Simulation summary

When atomic I adsorbed on Si-terminated tetragonal WSi2(112) precovered with 12.9 O per nm² (1.24 nm² cell) is calculated with rev-vdW-DF2 (remark: the surface itself rearranges; may include a further rebuilding of the surface), the closest I(ads)–Si(surf) contact is 2.51 Å.